Simulation summary

Task: estimate the RPBE ΔSCF on r2SCAN+rVV10 geometries result for a C atom (bonded to 3 H and Si; one of 3 alike) of intact adsorbed SiMe3(OH) on bare (110)-oriented molybdenum surface (adsorbed at an areal density of 0.89/nm²) (remark: its lab check passed, but had no case like this).
Answer: core-level C 1s binding energy (from the Fermi level, calibrated to one measured line) 284.44 eV

Task: estimate the DD-r2SCAN result for the Mg(In)-Zn(In) complex in bixbyite In2O3 (lowest-energy configuration for each charge state) (remark: not checked against measurements).
Answer: lowest principal value of the elastic dipole (positive if it expands the crystal) (charge 0) -13.0 eV, middle principal value of the elastic dipole (positive if it expands the crystal) (charge 0) -8.0 eV and highest principal value of the elastic dipole (positive if it expands the crystal) (charge 0) -4.4 eV

Q: What does PBEsol on HSE06 geometries give for S on Si's site in zinc-blende SiGe (space group F-43m) (an ordered alloy, charge +1, spin 1/2, about Td symmetry, nucleus: Si with 4 Ge at 2.39 to 2.41 Å, 2.39 Å from the atom with the most spin, mean of 12 alike) (remark: the isotropic part lacks core polarization)?
A: The isotropic ²⁹Si hyperfine coupling a is 2.51 MHz and the axial ²⁹Si hyperfine coupling b (A∥ = a + 2b) is 0.13 MHz.

Q: What does r²SCAN give for vanadium incorporated on the B sublattice in c-BAs (spin magnetic moments of 2 and 3 μB in charge states 0 and -1, respectively, metastable in charge state -1) (remark: one charge would lose its carrier to a band; this method missed its lab check)?
A: The transition level above valence band (0/-1) is 1.45 eV and the transition level below conduction band (0/-1) is -0.08 eV.

Task: estimate the transition-state theory with Eckart tunneling on PBE0-D3(BJ)//ωB97X-D3(BJ) result for the gas-phase conversion of Pt(CH2CHCH2)2 to Pt(CH2CHCH2)Br via protonolysis by HBr with release of CH3CHCH2 (remark: the same calculation in ωB97M-V missed its lab check on rates).
Answer: log10 of the rate constant in cm³ molecule⁻¹ s⁻¹ (100 °C, high-pressure limit) -19.0, log10 of the rate constant in cm³ molecule⁻¹ s⁻¹ (200 °C, high-pressure limit) -17.8, log10 of the rate constant in cm³ molecule⁻¹ s⁻¹ (300 °C, high-pressure limit) -17.0 and log10 of the rate constant in cm³ molecule⁻¹ s⁻¹ (400 °C, high-pressure limit) -16.3

Task: estimate the DD-r2SCAN result for the B(Ga)-V(As) complex in zinc-blende GaAs (spin magnetic moments of 0 and 1 μB in charge states +1 and 0, respectively, metastable in charge state 0) (remark: such values missed their lab check).
Answer: relaxation energy (charge +1, from the geometry of charge 0) 0.19 eV, Huang Rhys factor (charge +1, from the geometry of charge 0) 7.7, effective phonon energy (charge +1, along the +1/0 configuration coordinate) 25 meV, relaxation energy (charge 0, from the geometry of charge +1) 0.14 eV, Huang Rhys factor (charge 0, from the geometry of charge +1) 6.1 and effective phonon energy (charge 0, along the +1/0 configuration coordinate) 22 meV

Q: What does r²SCAN give for an O atom (bonded to 2 In and 2 Ga; 3.24 Å from the defect) at an O vacancy holding one H (charge +1; as H on metal; the missing O was bonded to 3 In and 1 Ga; nearest metals In at 2.1 Å, Ga at 2.2 Å, In at 2.2 Å, In at 2.5 Å and In at 3.4 Å) in amorphous In-Ga oxide (In:Ga = 3:1) (remark: such values missed their lab check; a learned potential made the glass)?
A: The quadrupole coupling C_Q of ¹⁷O is 1.01 MHz and the field-gradient asymmetry η is 0.62.

Q: What does r²SCAN give for a Ga atom (bonded to 5 O at 1.84 to 2.00 Å) in amorphous indium gallium zinc oxide with an atomic ratio of In:Ga:Zn = 1:2:1 (quenched sample no. 8, free of defects) (remark: such values missed their lab check; a learned potential made the glass)?
A: The quadrupole coupling C_Q of ⁷¹Ga is -8.5 MHz and the field-gradient asymmetry η is 0.11.

Task: estimate the rev-vdW-DF2 result for W(100) with one top-layer W atom replaced by Al.
Answer: height of Al above the clean surface's top atoms 0.12 Å, displacement of Al from the lattice site 0.28 Å, distance from Al to the nearest W 2.76 Å, Bader charge of Al 0.71 e and largest displacement of a host atom 0.27 Å

Q: What does r²SCAN give for a Zn atom (bonded to 4 O; 3.73 Å from the defect) at an O vacancy with one H 2.2 Å away (charge -1; as H on metal; the missing O was bonded to 2 Ga and 2 Zn; the metals nearest to the vacant site are Ga at 1.4 Å, Ga at 1.6 Å, Zn at 2.1 Å, Zn at 2.6 Å and Zn at 2.7 Å) in amorphous gallium zinc oxide with an atomic Ga:Zn ratio of 1:1 (remark: such values missed their lab check; a learned potential made the glass; metals trap two of the electrons)?
A: The quadrupole coupling C_Q of ⁶⁷Zn is -23.0 MHz and the field-gradient asymmetry η is 0.73.

Q: What does HISS give for a Si dangling bond (backed by three Si, a model of the Pb1 centre) near the interface of model 3 of the SiO2/Si(001) interface (1.0 Å into the Si from interface 1, total charge 0, reaction: Si-H → H in one of that atom's back bonds) (remark: one path at one site in one model; the same calculation in HSE06 missed its lab check)?
A: The forward barrier is 2.10 eV, the reverse barrier is 0.10 eV and the reaction energy (final less initial state) is 2.00 eV.

Task: estimate the r²SCAN result for the B(Al)-Be(Al) complex in wurtzite AlN (charge -1, atom: B with 4 N at 1.62 to 1.73 Å, part of the defect).
Answer: Bader charge of B (ground state) 2.13 e

Q: What does optB88-vdW on rev-vdW-DF2 geometries give for an ordered monolayer of the amine C10H6F17N (R-NH2 → RNH2*, R = 1H,1H,2H,2H-perfluorodecyl) on bare (111)-oriented nickel surface (remark: not checked against measurements; a small difference, which magnifies errors)?
A: The reaction energy per added molecule (on going from 2.40 to 2.75 per nm², negative if favourable) is -1.5 eV and the reaction energy per added molecule (on going from 2.75 to 3.21 per nm², negative if favourable) is -2.4 eV.

Q: What does optB88-vdW//rev-vdW-DF2 give for the reaction Hf(CH3O)(MeCp)* → Hf(CH3O)* + (MeCp)* on Hf/N-terminated HfN(100) (remark: this method puts whole depositions too far uphill)?
A: The reaction energy (each species adsorbed separately) is 1.35 eV.

Task: estimate the rev-vdW-DF2 result for the band of the O-H stretch of OH bonded to two Hf (one mode per cell) at the reacting site after the step O-H* + RuCp2 → O-Ru(C5H5)* + CpH on hydroxylated monoclinic HfO2(-111) with terminal and bridging OH densities of 2.3 and 2.3 nm⁻² respectively (cell area 1.3 nm²) (remark: the product may have lower forms).
Answer: mean length of the stretching bonds 0.975 Å

Q: What does r2SCAN+rVV10 give for a gain peak (mostly the N-H stretch of weakly hydrogen-bonded NH bonded to two Si) in the infrared difference spectrum (after less before, reacting groups only, field normal to the surface, 20 cm-1 line width) of the step N-HfCl3* + N2H4 → N-HfCl2(NHNH2)* + HCl (earlier: HfCl4 binds at N-H and loses Cl as HCl) on (0001) face of beta-Si3N4 carrying 6.0 NH2 sites and 6.0 NH sites per nm² (cell area 1.5 nm²) (remark: not checked against measurements; the product may have lower forms)?
A: The infrared intensity gained (per cell, as that of one line of the same height) is 24 km/mol.

Q: What does rev-vdW-DF2 give for SiHI2 on Si-terminated tetragonal MoSi2(112) with 1.8 C6H6 nm⁻² preadsorbed (surface cell area 1.65 nm²) (remark: this method missed its lab check on clean surfaces)?
A: The formation energy (against HI(g), SiH4(g) and H2(g)) is -2.59 eV.

Task: estimate the r²SCAN result for O substituting for N at the Σ3 (112)[1-10] symmetric tilt grain boundary in rock-salt TiN (area per solute atom of 0.88 nm²) (remark: not checked against measurements).
Answer: segregation energy from a substitutional site in bulk TiN (negative if bound) (most stable site) -0.72 eV

Task: estimate the r²SCAN result for an O atom (neighbours Ga at 1.88 Å (which has 5 O), In at 2.14 Å (6 O), In at 2.33 Å (6 O), In at 2.44 Å (4 O); 3.51 Å from the defect) at an O vacancy with one H 2.4 Å away (charge 0; as H on metal; the missing O was bonded to 1 In and 2 Ga; the metals nearest to the vacant site are In at 1.8 Å, In at 2.4 Å, Ga at 2.6 Å, Zn at 3.0 Å and Ga at 3.5 Å) in amorphous indium gallium zinc oxide with an atomic ratio of In:Ga:Zn = 2:1:1 (remark: a learned potential made the glass; this form is never the stable one in HSE06).
Answer: net s spin on the atom (in its PAW sphere) 0.004 electrons and net p spin on the atom (in its PAW sphere) 0.032 electrons

Task: estimate the r²SCAN result for the Ag(Al) defect in ordered Ga0.25Al0.75P (space group P-43m) (alloy with an ordered atomic arrangement) (remark: this charge state isn't settled).
Answer: distance from the Ag atom to its nearest neighbour, P (charge 0) 2.44 Å and displacement of the Ag atom from the lattice site (charge 0) 0.06 Å

Q: What does HSE give for the Bi(Y) defect in C-type Y2O3 (charge -1, spin 1/2, on the Y site with 6 O at a mean 2.28 Å, about C3 symmetry, nucleus: O with 3 Y at 2.20 to 2.30 Å and 1 Bi at 2.37 Å, 2.37 Å from the atom with the most spin, mean of 3 alike) (remark: this charge is never the stable one)?
A: The isotropic ¹⁷O hyperfine coupling a is -22.2 MHz, the axial ¹⁷O hyperfine coupling b (A∥ = a + 2b) is -6.82 MHz, the quadrupole coupling eQVzz/h of ¹⁷O is -2.15 MHz, the field-gradient asymmetry η is 0.33, the net spin on the atom (in its Voronoi cell) is 0.059 electrons and the net s spin on the atom (in its PAW sphere) is 0.003 electrons.

Task: estimate the RPBE//r2SCAN+rVV10 result for the etch reaction ScF3(s) + 2 NMe3(g) → ScF3(NMe3)2(g) of solid ScF3 (space group Pm-3m) (remark: only r2SCAN+rVV10 has a lab check's verdict).
Answer: overall reaction energy per atom removed 0.63 eV

Task: estimate the DD-RSH-CAM result for O on Se's site in Ge4SeS3 (space group P-1) (an ordered alloy).
Answer: only stable charge 0.00 e

Q: What does r2SCAN with HSE06 band edges give for the Er(Zn) defect in ordered Mg0.25Zn0.75Se (space group P-43m) (alloy with an ordered atomic arrangement) (remark: this method missed its lab check)?
A: The highest stable charge is 1 e and the lowest stable charge is 0.00 e.